Computed values

Compound, Space group, System, Theory, Remark, Result
amorphous Si₄₂C₁₀O₆₄ cell representing H-free SiOC with 9 at.% C, -, "reaction Si-O + CH3OH → Si-OCH3 + H-O of one molecule with one Si-O bond, lowest value found among bonds of this type", r²SCAN on r²SCAN+rVV10 geometries, the same calculation in r2SCAN+rVV10 missed its lab check on reaction energies; the glass is a bond-switching model, "reaction energy ΔE referenced to the isolated molecule and the bare glass, negative if favorable -1.44 eV"
WO₃, #14, "N_O defect, at the 4e position coordinated by 2 W atoms, mean bond length 1.97 Å, optimal growth conditions for incorporation, with N and O chemical potentials of -1.03 and -2.3 eV referenced to the pure elements", r²SCAN with HSE06 band edges + a polaron self-interaction correction, not checked against measurements, "formation energy (charge +4, Fermi level at VBM) -4.62 eV; formation energy (E_F = E_g/2) 1.59 eV"